First-principles data

MnGa2Se4 [I-4] by derived from displacements and Berry phases for the dielectric response (r2SCAN) -> average frequency ω_avg of the polar lattice vibrations 169 cm^-1
Cs₄FeMo₃O₁₂ [Cc] by derived from displacements and Berry phases for the dielectric response (r2SCAN+U) -> average frequency ω_avg of the polar lattice vibrations 77 cm^-1
Mn₃PaO₆ [P1] by derived from displacements and Berry phases for the dielectric response (r2SCAN) -> average frequency ω_avg of the polar lattice vibrations 236 cm^-1
NaGdTi2O6 [Pmc21] by derived from displacements and Berry phases for the dielectric response (r2SCAN+U) -> average frequency ω_avg of the polar lattice vibrations 182 cm^-1